Computed values

Compound, Space group, System, expt., Method, Result
chalcopyrite AgGaS2, I-42d, -, "band gap = 2.7 eV (300 K, thermal gap)", DD-r²SCANH with spin-orbit coupling, calculated bandgap 2.61 eV
TbNi2GeP, I4mm, "(100) slab, slab: large", -, RPBE, energy of adsorption of CH3 (GGA-RPBE) 0.35 eV
TaNiSi, Pnma, "(210) slab, NSP calculation", -, r²SCAN+rVV10, surface energy γ 2.71 J/m^2
polar orthorhombic ZrO2, -, point defect Ni_i, -, "the study of a defect (r²SCAN, against HSE06's band edges)", mid-gap defect formation energy in the most favourable chemical-potential limit 2.63 eV; midgap interstitial formation energy E_form relative to the elemental phase 2.63 eV